Computed values

crystal	system	theory	remark	molecular adsorption energy (negative if bound) [eV]
hydroxylated hexagonal La₂O₃(0001) (10.0 OH/nm²)	tricarbonyl(trimethylenemethane)ruthenium adsorbed on a full inhibitor layer of butanethiol (bound by BuSH + OH* → C4H9S* + H2O; 5.8 per nm²), 1.20 nm² periodic slab model	ωB97M-V//r²SCAN+rVV10	not checked against measurements; the slab has a lower form; the surface has many forms, and lower ones may exist	-0.42
β-Si3N4(0001) with 6.0 OH and 6.0 NH per nm²	bis(ethylbenzene)molybdenum adsorbed, 1.50 nm² cell	optB88-vdW//r²SCAN+rVV10	not checked against measurements; the slab has a lower form	-1.10
OH-terminated amorphous SiO₂ (4.1 OH nm⁻²)	bis(ethylcyclopentadienyl)ruthenium adsorbed on a full inhibitor layer of benzoic acid (bound by PhCOOH + OH* → C7H5O2* + H2O; 3.4 per nm²), 1.45 nm² periodic slab model	HSE06-D3(BJ)//r²SCAN+rVV10	not checked against measurements; one patch of a glass that a learned potential made; the slab has a lower form	-0.84
amorphous MoO₃ with 4.1 OH/nm² (model of the native oxide on Mo)	MoO2Cl2 adsorbed on a full inhibitor layer of ethanol (bound by EtOH + OH* → C2H5O* + H2O; 3.4 per nm²), less one molecule per cell,, 1.46 nm² periodic slab model	rev-vdW-DF2//r²SCAN+rVV10	not checked against measurements; one patch of a glass that a learned potential made	-0.70